Computed values

ωB97X-D3(BJ) predicts that the gas-phase ligand exchange Al(CH3CH(CH3)O)(CH3)2 + SiH3N(CH3)2 → Al(CH3CH(CH3)O)(N(CH3)2)(CH3) + SiH3CH3 has an Al-N bond length in the first product (bond formed by the reaction) of 1.77 Å, a first-product Mayer bond order for the newly created Al–N bond of 1.15, a Hirshfeld atomic charge of aluminum in product 1 of 0.60 e, a Si–C internuclear separation for the new bond in the second-listed product of 1.87 Å, a Mayer bond order (MBO) of the newly formed Si–C bond in the second product of 1.10 and a Hirshfeld charge of the silicon atom in the second product of 0.31 e.

r2SCAN + transition-state theory with a kT/h prefactor predicts that a Ga dangling bond (backed by two As and one O) near the interface of Al2O3 on cation-terminated In0.5Ga0.5As(001) (0.5 Å into the In0.5Ga0.5As from interface 2, the lower cation-terminated (001) face of In0.5Ga0.5As against Al2O3, total charge 0, reaction: Ga-H → bare Ga + H in a nearby bond) (remark: one path at one site in one model; the bonds that change differ from those named; the products have a lower arrangement; not checked against measurements) has a base-10 logarithm of the reverse rate constant (s⁻¹) including zero-point energy at 125 °C of 10.8 and a base-10 logarithm of the reverse rate constant (s⁻¹) including zero-point energy at 400 °C of 11.9.

rev-vdW-DF2//r2SCAN+rVV10 predicts that the reaction C5H5* + H* → CpH (ligand's removal by adsorbed hydrogen; following CpH → C5H5* + H*) on bare W(110) surface (lateral cell area of 1.13 nm²) (remark: not checked against measurements) has an E_act of 0.90 eV, an energy barrier of the reverse surface reaction, from adsorbed products of 0.15 eV and a ΔE‡_overall, largest rise from any state to a subsequent one, desorption step included of 3.19 eV.

B3LYP-D4/C-PCM gives the intermediate in the aqueous cleavage of the Ge-Sn bond of GeH3-SnH3 (a cluster model of GeSn) by water (3 further explicit waters, in pure water, direct path with no adduct; at this point: with the bond broken and a new group on the center) a Ge–Sn distance to the leaving group of 5.226 Å, a germanium–oxygen distance in the new bond of 1.893 Å and an angle between the newly bound group and the leaving group at the reaction center of 68 °.

DD-RSH-CAM gives C_Al in ordered Ga₀.₁₂₅Al₀.₈₇₅N (No. 8) (atomically ordered alloy, substitution at the 4b Wyckoff site, 4 neighbouring N atoms, average site–N distance 1.89 Å) a shortest C–N bond length, q = +1 of 1.56 Å, an off-center distance of the C dopant, charge state +1 of 0.02 Å, a shortest C–N bond length, q = 0 of 1.48 Å, an off-center distance of the C dopant, charge state 0 of 0.61 Å, a shortest C–N bond length, q = -1 of 1.56 Å and an off-center distance of the C dopant, charge state -1 of 0.98 Å.

rev-vdW-DF2//r2SCAN+rVV10 predicts that the reaction O-H* + WCl5 → O-WCl4* + HCl at a full inhibitor layer of bis(dimethylamino)dimethylsilane (bound by SiMe2(NMe2)2 + H* → SiC4H12N* + C2H7N; 2.1 per nm²) on a-SiO₂ (4.1 OH/nm²) (slab cell with a surface area of 1.45 nm²) (remark: not checked against measurements; one patch of a glass that a learned potential made; the slab has a lower form) has a reaction energy to the adsorbed products, relative to the separated reactants of 0.07 eV and an E(separated products) − E(separated reactants) of 0.44 eV.

r2SCAN+rVV10 gives one He atom in organosilica glass (SiCOH) with Si:CH3 = 3:2 (model composition Si₂₇C₁₈O₄₅H₅₄) (guest at the saddle point, in the migration bottleneck of one glass model, centred 1.88 Å from the nearest atom before gas insertion, tightest contact He to H 2.03 Å) (remark: the glass is a bond-switching model) a QTAIM charge of He of -0.02 e, a greatest distance moved by any atom of the glass of 0.26 Å and a strain energy of the glass network of 0.03 eV.

r2SCAN+rVV10 predicts that polar orthorhombic (Pca21) HfO₂ with Ti on 6.25% of the cation sites ((111) thin film under -2% biaxial strain, one quasirandom Hf₃₀Ti₂O₆₄ supercell) has a density of 10.492 g/cm3 and an effective polar-mode frequency of 320 1/cm.

r2SCAN-D4//ωB97X-D3(BJ) gives the gas-phase dissociative ionization e⁻ + CoHCl → CoH + Cl⁺ + 2 e⁻ (remark: not checked against measurements) a minimum energy thermochemically required for the reaction at 0 K of 16.99 eV.

DFT-r2SCAN gives Hᵢ in tetragonal lead(II) titanate a Bader charge of the H atom in charge state +1 of 0.55 e and a Bader charge of the H atom in charge state -1 of -0.38 e.

DFT-r2SCAN gives B incorporated on the Si sublattice where Si-terminated CoSi₂(111) meets Ru(0001) in a coincidence lattice (lowest-energy site, 1 solute atom per 0.86 nm², 7:13 coincidence of surface unit cells, 5.2° in-plane rotation, Ru strained by 2% and 2%) (remark: an idealized interface, with no sites tried inside the Ru) a smallest B-Co spacing around the B solute of 2.07 Å, a smallest B-Si spacing around the B solute of 2.19 Å, a q_Bader of the B solute of -0.49 e and a B solute Voronoi volume of 10.3 Å^3.

DFT (LDA) gives lithium- and hafnium-codoped wurtzite GaN, with 12.5% and 25% of cation sites occupied, respectively (σ = 0, single SQS configuration, Ga₃₀Hf₁₂Li₆N₄₈) (remark: not checked against measurements) an a-axis lattice parameter of 3.290 Å and a c-axis length of 5.056 Å.

DFT-r2SCAN gives an O atom (bonded to 1 In, 1 Ga and 1 Zn; to 1 In, 1 Ga and 2 Zn without the defect; 3.96 Å from the defect) at interstitial H (charge -1; as H on metal; nearest metals Ga at 1.6 Å, Ga at 1.7 Å, Ga at 2.9 Å, Ga at 3.1 Å and Ga at 3.2 Å) in amorphous 1:4:1 indium-gallium-zinc oxide (remark: such values missed their lab check; a learned potential made the glass; usually not the lowest form at this charge) a ¹⁷O NMR quadrupolar coupling parameter C_Q of 6.46 MHz and an asymmetry ηQ of the quadrupole coupling tensor of 0.41.

vdW-DF2 predicts that thiophene adsorbed on bare β-Mo2N(001) (molecular adsorption, coverage 0.69 nm⁻²) (remark: the surface is metastable, as it has a lower form) has a d_min(S_ads-Mo_surf) of 2.61 Å.

PBEsol ΔSCF on r2SCAN geometries predicts that a Mo atom (bonded to 2 O at 2.10 to 2.48 Å and 7 Mo at 2.67 to 3.19 Å; in the electrode's outer plane) in a stack of amorphous SiO2 between Mo(110) electrodes with 1.8 more O per nm² (remark: atoms' shifts narrowly missed their lab check; one small model of the interface; the stack has a lower, rebuilt form) has a Mo 3d5/2 BE (vs. EF, calibrated to one measured line) of 228.39 eV, a XPS binding-energy shift of Mo 3d referenced to the average line in the electrode's interior of 0.27 eV, an initial-state contribution to the Mo 3d core-level shift relative to the mean line inside the electrode of 0.41 eV and a final-state contribution to the Mo 3d core-level shift relative to the mean line inside the electrode of -0.14 eV.

DFT-r2SCAN predicts that F_O in hexagonal lanthanum sesquioxide (ground-state configuration in each charge state) (remark: unreliable, as a carrier is only weakly bound; not checked against measurements) has a lowest principal elastic dipole moment at charge -1 and EF = Ev (positive sign: defect expands the lattice) of 1.8 eV, an intermediate principal double-force moment of the defect (elastic dipole, positive = expansive), charge -1, Fermi level at the top of the valence band of 7.9 eV and a most positive principal value of the elastic dipole tensor for charge state -1, Fermi level pinned at the VBM (positive for an expansive defect) of 8.2 eV.